Calculated properties

compound & case & functional & energy of mixing from W2MoS3Se3 and W2MoTe3Se3 as such sheets [meV/atom] \\
\hline
W$_2$MoTeS$_2$Se$_3$ & freestanding sheet & DFT (PBE) & 10.88 \\